Formula  Space group  Case  Theory  Remark  Result
AlN  -  P_Al center, q = -2, P displaced from the lattice site, without electron-phonon scattering, isotropic average  PBEsol (partly with r2SCAN force constants) + T-matrix and Boltzmann transport  the same calculation in r2SCAN missed its lab check on dopants that give free carriers; the defect's scattering is probably a little low  threshold defect concentration (10% decrease in lattice thermal conductivity κ_lat, 300 K) 1.9e+18 per cm³; threshold defect concentration (50% decrease in lattice thermal conductivity κ_lat, 300 K) 2.7e+19 per cm³
3C-SiC  F-43m  Al on Si's site, charge -1, no free-carrier scattering  PBEsol (partly with r2SCAN force constants) + T-matrix and Boltzmann transport  the same calculation in r2SCAN missed its lab check on dopants that give free carriers; the defect's scattering is probably a little low  threshold defect concentration (10% decrease in lattice thermal conductivity κ_lat, 300 K) 6.4e+19 per cm³
c-BN  -  Y_B center, charge-neutral  r2SCAN + T-matrix and Boltzmann transport  this method missed its lab check  threshold defect concentration (10% decrease in lattice thermal conductivity κ_lat, 300 K) 2.5e+18 per cm³; threshold defect concentration (50% decrease in lattice thermal conductivity κ_lat, 300 K) 4.1e+19 per cm³
alpha-Ga2O3  R-3c  Sb on Ga's site, neutral, averaged over directions  r2SCAN + T-matrix and Boltzmann transport  this method missed its lab check  threshold defect concentration (10% decrease in lattice thermal conductivity κ_lat, 300 K) 6e+19 per cm³
monoclinic HfO₂  -  W_Hf center, +2 charge state, excluding phonon scattering by free carriers, isotropic average  PBEsol (partly with r2SCAN force constants) + T-matrix and Boltzmann transport  the same calculation in r2SCAN missed its lab check on dopants that give free carriers; the defect's scattering is probably a little low; the change in the bonds probably reaches beyond the atoms calculated; the host's anharmonic force constants fit less well than usual  threshold defect concentration (10% decrease in lattice thermal conductivity κ_lat, 300 K) 1.4e+20 per cm³
zinc-blende GeSi  F-43m  In on Ge's site, ordered model, charge -1, no free-carrier scattering  HSE06 (partly with r2SCAN force constants) + T-matrix and Boltzmann transport  the same calculation in r2SCAN missed its lab check on dopants that give free carriers; the real, disordered material conducts heat much less well  threshold defect concentration (10% decrease in lattice thermal conductivity κ_lat, 300 K) 4.3e+18 per cm³; threshold defect concentration (50% decrease in lattice thermal conductivity κ_lat, 300 K) 8.8e+19 per cm³
GaInO₄Zn  R3m  Cr_In center, ordered structural model, uncharged, 3 unpaired electrons per defect, orientation-averaged  HSE06 (partly with r2SCAN force constants) + T-matrix and Boltzmann transport  the same calculation in r2SCAN missed its lab check; leaves out scattering by the defect's spin or reorientation; the real, disordered material conducts heat much less well  threshold defect concentration (10% decrease in lattice thermal conductivity κ_lat, 300 K) 1.9e+20 per cm³
cubic diamond (C)  -  S_C center, defect charge +2, carrier-phonon scattering not included  HSE06 (partly with r2SCAN force constants) + T-matrix and Boltzmann transport  the same calculation in r2SCAN missed its lab check on dopants that give free carriers; from a small supercell, whose images affect the defect strongly  threshold defect concentration (10% decrease in lattice thermal conductivity κ_lat, 300 K) 3.1e+18 per cm³; threshold defect concentration (50% decrease in lattice thermal conductivity κ_lat, 300 K) 5.7e+19 per cm³
diamond cubic Si  Fd-3m  interstitial Pt, neutral  HSE06 (partly with r2SCAN force constants) + T-matrix and Boltzmann transport  the same calculation in r2SCAN missed its lab check; from a small supercell, whose images affect the defect strongly; rough, as an atom is too loosely held to be harmonic  threshold defect concentration (10% decrease in lattice thermal conductivity κ_lat, 300 K) 1.5e+18 per cm³; threshold defect concentration (50% decrease in lattice thermal conductivity κ_lat, 300 K) 3.6e+19 per cm³
zinc-blende GaP  F-43m  B on P's site, charge -2, no free-carrier scattering  HSE06 (partly with r2SCAN force constants) + T-matrix and Boltzmann transport  the same calculation in r2SCAN missed its lab check on dopants that give free carriers; the defect's scattering is probably a little low  threshold defect concentration (10% decrease in lattice thermal conductivity κ_lat, 300 K) 3.3e+19 per cm³; threshold defect concentration (50% decrease in lattice thermal conductivity κ_lat, 300 K) 5.4e+20 per cm³
corundum (Al₂O₃)  -  Sc_Al center, direction-averaged value for charge-neutral defects  PBEsol (partly with r2SCAN force constants) + T-matrix and Boltzmann transport  the same calculation in r2SCAN missed its lab check  threshold defect concentration (10% decrease in lattice thermal conductivity κ_lat, 300 K) 7.8e+19 per cm³
bixbyite In₂O₃  Ia-3  substitutional vanadium on the In site, In position of site symmetry C2, defect charge +2, electron-phonon scattering not included  PBEsol (partly with r2SCAN force constants) + T-matrix and Boltzmann transport  the same calculation in r2SCAN missed its lab check on dopants that give free carriers; the defect's scattering is probably a little low  threshold defect concentration (10% decrease in lattice thermal conductivity κ_lat, 300 K) 5e+19 per cm³